Simulation summary

[HSE06@PBE] Ga6In2S3Se5 [No. 156], -2.25% (0001) biaxial strain: calculated E_g^dir = 1.946 eV
[HSE06@PBE] Ag2ZnSnS4 [I-42m]: calculated E_g^dir = 1.223 eV